First-principles data

r2SCANh run on CaMn2O4 [Fddd] finished: theoretical electronic band gap = 3.05 eV
r2SCAN meta-GGA run on NiAs-type magnesium selenide finished: V/N = 20.6 Å³ per atom
r2SCAN meta-GGA run on NdNiIn(10-10) surface [P-62m], non-spin-polarized finished: vacuum work function = 2.99 eV
r2SCAN meta-GGA run on Mn13Ge2I24(10-11) surface [P-3] finished: surface energy σ = 0.08 J/m^2
r2SCAN+rVV10 run on Ag6BiO8 [Fm-3m] finished: rigidity modulus = 22 GPa, tensile modulus = 62 GPa
r2SCAN+U run on BaNi2V2O8 [R-3] finished: theoretical density = 4.88 g cm⁻³, decomposition energy (negative if stable) = -13 meV/atom
HSE06 hybrid DFT run on CuZnGeO4 [P4122] finished: theoretical electronic band gap = 3.47 eV
r2SCAN+rVV10 run on Be5Sb2Te4 [I41/amd] finished: net magnetization = 0.00 μB per atom